compound & symmetry & system & functional & remark & result \\
\hline
triclinic CrRu₅ & P1, no. 1 & - & PBEsol & - & density of states within about 0.4 eV of the Fermi level 0.908 states/eV per atom \\
tetragonal TaNbSn & I4mm, no. 107 & neutral Ta monovacancy, 27-atom cell & PBEsol & - & density of states within about 0.4 eV of the Fermi level 0.614 states/eV per atom \\
monoclinic CaPt₄Au₈ & C2/m, no. 12 & neutral Au monovacancy (next to 5 Au, 1 Ca and 4 Pt), 26-atom cell & r²SCAN+SOC & - & density of states within about 0.4 eV of the Fermi level 0.462 states/eV per atom \\
MgAuZn2 & I4/mmm & Al substituting for Zn, 1 in 16 & r²SCAN+SOC & - & density of states within about 0.4 eV of the Fermi level 0.231 states/eV per atom \\
Nb & Im-3m & Sb substituting for Nb, 1 in 54 & MS-PBEl & - & density of states within about 0.4 eV of the Fermi level 1.306 states/eV per atom \\
orthorhombic Ba₂Rh₅Ge₄ & Fmmm, no. 69 & neutral Ba monovacancy, 33-atom cell & r²SCAN+SOC & - & density of states within about 0.4 eV of the Fermi level 0.375 states/eV per atom \\
orthorhombic Nb₅Ge & Cmmm, no. 65 & neutral Nb monovacancy (site 1 of 3), 24-atom cell & r²SCAN+SOC & - & density of states within about 0.4 eV of the Fermi level 0.811 states/eV per atom \\
D019 Ti₃In & - & Zr dopant on an In site, 25% Zr & PBEsol & - & density of states within about 0.4 eV of the Fermi level 1.240 states/eV per atom \\
hexagonal AgZn₂ & P6₃/mmc, no. 194 & - & r2SCAN & doubtful & density of states within about 0.4 eV of the Fermi level 0.197 states/eV per atom \\
cubic ScAgCuIn & F4̄3m, no. 216 & - & HSE06 & - & density of states within about 0.4 eV of the Fermi level 0.278 states/eV per atom \\
FeAl6Si2 & P-62m & Ga substituting for Si, 1 in 6 & LDA & - & density of states within about 0.4 eV of the Fermi level 0.383 states/eV per atom \\
orthorhombic AlBi₂Se₄ & Pbam, no. 55 & - & r2SCAN & - & density of states within about 0.4 eV of the Fermi level 0.344 states/eV per atom \\
monoclinic Au₄Ag₃CdIn & Cm, no. 8 & - & PBEsol & - & density of states within about 0.4 eV of the Fermi level 0.294 states/eV per atom; highest zone-centre vibration of the computed cell 149.3 cm⁻¹ \\
monoclinic W₇MoN₈ & P2, no. 3 & - & r²SCAN+SOC & - & density of states within about 0.4 eV of the Fermi level 0.514 states/eV per atom \\
hexagonal CaNi₂Zn₃ & P6/mmm, no. 191 & Fe dopant on a Ni site, 1 in 12 & r2SCAN & doubtful & density of states within about 0.4 eV of the Fermi level 0.440 states/eV per atom \\
cubic La₆In₂CO & Fm3̄m, no. 225 & Sc dopant on an In site, 1 in 8 & HSE12 & - & density of states within about 0.4 eV of the Fermi level 0.445 states/eV per atom \\